Simulation summary

According to r2SCAN meta-GGA, LaYAg2Sn2 [P3m1] has an imaginary part of the dielectric constant due to interband transitions at 3 eV of 12 and an imaginary part of the dielectric constant due to interband transitions at 5 eV of 8.4.